DFT results

[r²SCAN+rVV10] a-HfLaOxNy (Hf:La = 70:30, O:N = 50:50) (remark: a learned potential made the glass; this method failed its lab check; its conductivities tend to be low): Allen-Feldman thermal conductivity at 100 K = 0.412 W/(m·K), Allen-Feldman thermal conductivity at 150 K = 0.543 W/(m·K), Allen-Feldman thermal conductivity at 200 K = 0.640 W/(m·K), Allen-Feldman thermal conductivity at 250 K = 0.709 W/(m·K), Allen-Feldman thermal conductivity at 400 K = 0.819 W/(m·K), Allen-Feldman thermal conductivity at 500 K = 0.852 W/(m·K)
[r²SCAN+rVV10] amorphous Ti82Bi18 oxide (remark: a learned potential made the glass; this method failed its lab check; its conductivities tend to be low): Allen-Feldman thermal conductivity at 100 K = 0.433 W/(m·K), Allen-Feldman thermal conductivity at 150 K = 0.649 W/(m·K), Allen-Feldman thermal conductivity at 200 K = 0.809 W/(m·K), Allen-Feldman thermal conductivity at 250 K = 0.923 W/(m·K), Allen-Feldman thermal conductivity at 400 K = 1.11 W/(m·K), Allen-Feldman thermal conductivity at 500 K = 1.16 W/(m·K)
[r²SCAN+rVV10] amorphous Al oxynitride with 47% N (remark: a learned potential made the glass; this method failed its lab check; its conductivities tend to be low): Allen-Feldman thermal conductivity at 600 K = 1.94 W/(m·K)
[r²SCAN+rVV10] amorphous Si82Al18 oxynitride with 23% N (remark: a learned potential made the glass; this method failed its lab check; its conductivities tend to be low): Allen-Feldman thermal conductivity at 100 K = 0.450 W/(m·K), Allen-Feldman thermal conductivity at 150 K = 0.661 W/(m·K), Allen-Feldman thermal conductivity at 200 K = 0.813 W/(m·K), Allen-Feldman thermal conductivity at 250 K = 0.925 W/(m·K), Allen-Feldman thermal conductivity at 400 K = 1.12 W/(m·K), Allen-Feldman thermal conductivity at 500 K = 1.20 W/(m·K)
[r²SCAN+rVV10] a-C-Si (30 at.% Si, balance C, density 2.154 g/cm³) (remark: a learned potential made the glass; this method failed its lab check; its conductivities tend to be low): Allen-Feldman thermal conductivity at 600 K = 1.21 W/(m·K)
[r²SCAN+rVV10] amorphous H32N31B22Si15 at 2.492 g/cm³ (remark: a learned potential made the glass; this method failed its lab check; its conductivities tend to be low): Allen-Feldman thermal conductivity at 100 K = 0.399 W/(m·K), Allen-Feldman thermal conductivity at 150 K = 0.638 W/(m·K), Allen-Feldman thermal conductivity at 200 K = 0.835 W/(m·K), Allen-Feldman thermal conductivity at 250 K = 0.994 W/(m·K), Allen-Feldman thermal conductivity at 400 K = 1.31 W/(m·K), Allen-Feldman thermal conductivity at 500 K = 1.43 W/(m·K)
[r²SCAN+rVV10] a-Ti0.62Ta0.23Sc0.1Zr0.05O2.065 (remark: a learned potential made the glass; this method failed its lab check; its conductivities tend to be low): Allen-Feldman thermal conductivity at 100 K = 0.433 W/(m·K), Allen-Feldman thermal conductivity at 150 K = 0.635 W/(m·K), Allen-Feldman thermal conductivity at 200 K = 0.785 W/(m·K), Allen-Feldman thermal conductivity at 250 K = 0.894 W/(m·K), Allen-Feldman thermal conductivity at 400 K = 1.07 W/(m·K), Allen-Feldman thermal conductivity at 500 K = 1.13 W/(m·K)
[r²SCAN+rVV10] a-Hf0.95Zr0.05O2 (remark: a learned potential made the glass; this method failed its lab check; its conductivities tend to be low): Allen-Feldman thermal conductivity at 600 K = 1.03 W/(m·K)
[r²SCAN+rVV10] a-In0.77Sn0.23O1.61 (remark: a learned potential made the glass; this method failed its lab check; its conductivities tend to be low): Allen-Feldman thermal conductivity at 600 K = 0.872 W/(m·K)
[r²SCAN+rVV10] a-As17S9Sb50Se24 (remark: a learned potential made the glass; this method failed its lab check; its conductivities tend to be low): Allen-Feldman thermal conductivity at 600 K = 0.171 W/(m·K)
[r²SCAN+rVV10] a-Ti0.3Ga0.29Ge0.21Si0.2O1.855 (remark: a learned potential made the glass; this method failed its lab check; its conductivities tend to be low): Allen-Feldman thermal conductivity at 600 K = 0.893 W/(m·K)
[r²SCAN+rVV10] a-Sn0.61In0.39O1.8 (remark: a learned potential made the glass; this method failed its lab check; its conductivities tend to be low): Allen-Feldman thermal conductivity at 600 K = 0.922 W/(m·K)